N-terminated rock-salt TaN(111) / C54 TiSi2(001) junction, layers listed bottom to top, 7:3 surface-cell match, strain up to 0.3%, close-packed rows of each crystal rotated 18° from those of the previous one, a < b < c setting | PBEsol + Landauer transport (remark: the same calculation in r2SCAN missed its lab check on sharp joins of pure metals; an idealized interface; a layer is distorted or partly rebuilt) | specific resistance (resistance × area): 2.35 fΩ m² | mean interface reflection probability for electrons from the upper TiSi2: 48.2 % | Landauer G/A: 0.2797 ×10¹⁵ S/m²